DFT results

When K2AgSbCl6 (Fm-3m) (at 4 GPa) is calculated with HSE03, the calculated energy band gap is 1.6 eV.

We ran DFT-PBE on ZrWGa6 (C2/m, No. 12) (+1% (010) biaxial strain) and found that its atomic volume is 17 Å3/atom.